Simulation summary

| Crystal | Space group | System | Functional | Result |
|---|---|---|---|---|
| BeMgTe₄Zn₂ | Pm, no. 6 | - | vdW-DF2 | bulk elastic modulus 37 GPa |
| CuRh₂W (100) | I4/mmm, no. 139 | t_film = 9.6 Å | MS1 | DOS within ~0.2 eV of EF 0.838 states/eV per atom |
| Co₅Rh₃ | P2/m, no. 10 | - | DFT (r2SCAN) | a 4.433 Å; cell length b 2.630 Å; c lattice constant 8.590 Å; mass density 10.16 g/cm3; mean distance to the closest neighbouring atom 2.553 Å; conventional-cell β 99.89 deg |
| Ca2MgAu | P4/mmm | - | N12 | DOS within ~0.4 eV of EF 0.731 states/eV per atom |